Simulation summary

G0W0 from r²SCAN predicts that magnesium polonide [R$\bar{3}$m] (start: r²SCAN, carriers: electrons) has a G0W0 electron effective mass along the lightest direction of 0.05 m0, a largest principal electron effective mass (G₀W₀) of 0.05 m0, an assured m*$_{DOS}$,e (G₀W₀) of 0.04 m0, a G0W0 Fermi surface complexity factor for electrons of 0.9 and an assured electron complexity factor (G0W0) of 0.9. HSE06 gives hafnium zirconium nitride (Hf$_5$Zr$_7$N$_{16}$) [Amm2] a heat of formation of -1.68 eV per atom. r2SCAN predicts that lithium copper antimonide (Li$_2$CuSb) [P6$_3$/mmc] (remark: without scattering by electrons; metallic, and in good metals electrons carry most of the heat; the lattice part leaves out scattering by electrons, so may be too high) has a lattice contribution to the thermal conductivity along a at room temperature (Boltzmann transport, r2SCAN functional) of 5.44 W/mK, a κ$_{lat}$,b (300 K, BTE, r2SCAN) of 5.44 W/mK, a c-axis κ$_{lat}$ at room temperature from first-principles Boltzmann transport (r²SCAN) of 2.63 W/mK, an average lattice thermal conductivity κ$_L$ at room temperature without isotope scattering (Boltzmann transport equation, r2SCAN) of 4.55 W/mK and a highest principal lattice thermal conductivity (LTC) at room temperature from an r2SCAN phonon BTE calculation of 5.44 W/mK. r2SCAN predicts that Zr$_2$CN [Fd$\bar{3}$m] has a volume per atom of 12.6 Å³/atom. r²SCAN+rVV10 predicts that Cs$_2$ScRe(CN)$_6$ [Fm$\bar{3}$m] has a magnetic moment of 0.00 μ_B/atom. HSE06 predicts that cubic cadmium selenide [F$\bar{4}$3m] has a computed bandgap energy of 1.52 eV. In experiments on CdSe (F-43m), the band gap is 1.7 eV (zincblende, 300 K). r²SCAN+rVV10 gives Na4CdP2 [P21/m] a crystal density of 2.86 g/cc, an energy above the convex hull of competing phases of 4 meV atom⁻¹ and an E$_{coh}$ of 2.30 eV per atom. r2SCAN gives titanium tungsten rhenium silicide (Ti$_3$W$_2$ReSi$_{12}$) [C222] a shear modulus μ of 155 GPa and a Young's modulus (Y) of 368 GPa. r2SCAN gives sillimanite (Al2SiO5) [Pnma] (temperature: 300) a c-axis κ$_{lat}$ at room temperature from first-principles Boltzmann transport (r²SCAN) of 28.93 W/mK. Experimentally, Al2SiO5 (Pnma) has a thermal conductivity of 9.11 W/(m K) (sillimanite, 298 K). r2SCAN predicts that manganese aluminum boride (Mn$_2$AlB$_4$) [Immm] has a magnetic moment of 0.00 μ_B/atom. HSE06 predicts that zircon-type ScPO4 [I41/amd] has a computed minimum direct band gap of 6.99 eV. r2SCAN predicts that In3SnO6 [Ia-3] has a heat of formation of -1.73 eV per atom. r²SCAN+U gives V$_2$P$_2$O$_7$ [P2$_1$/c] a crystal density of 3.75 g/cc and an energy above the convex hull of competing phases of 16 meV atom⁻¹. r²SCANh gives rhombohedral BaTiO3 [R3m] a heat of formation of -3.43 eV per atom. In the lab, BaTiO3 (P4mm) shows a formation enthalpy of -3.448 eV/atom (298 K). r2SCAN predicts that RaTaNbSe4 [Pbcm] (temperature: 300) has a c-axis κ$_{lat}$ at room temperature from first-principles Boltzmann transport (r²SCAN) of 3.22 W/mK. r²SCAN+D4 gives CdSb$_2$I$_2$ [R$\bar{3}$m] a crystal density of 5.53 g/cc.